Simulation summary

KBeN (Cmce); PBE+D4 (remark: doubtful: it includes the strain energy of another functional's geometry); E$_{f}$: -0.5 eV atom⁻¹
Br$_{12}$CdCs$_{4}$Pb$_{3}$ (Im-3m, #229); HSE06@PBE; calculated minimum direct band gap: 3.019 eV
AlPt$_{3}$ (P4/mbm, #127); LDA; N(E) within ~0.4 eV of E$_{F}$: 0.528 states/eV per atom
AlGa$_{2}$In$_{3}$N$_{6}$ (Cm, #8); PBE; volume per atom: 14 Å^3/atom
GeSi$_{2}$Sn$_{3}$ (P3m1, #156), +1% biaxial strain in the (10-10) plane; PBEsol; strain energy: 1.775 meV/atom; mean in-plane stress (negative in compression): 1.139 GPa
TiPI (P3m1), at 1 GPa; r2SCAN+rVV10; calculated bandgap energy: 0.9 eV
LiNaO2 (P4/mmm); SevenNet-0 (machine-learned potential) (remark: doubtful: the cell is unstable against strain in DFT); c$_{11}$: 61.46 GPa; c$_{12}$: 89.89 GPa; c$_{13}$: 30.44 GPa; c$_{33}$: 123.1 GPa; c$_{44}$: -13.20 GPa
Li2ZrF6 (P-31m), -1% biaxial strain in the (0001) plane; PBE0@PBE; calculated bandgap energy: 10.4 eV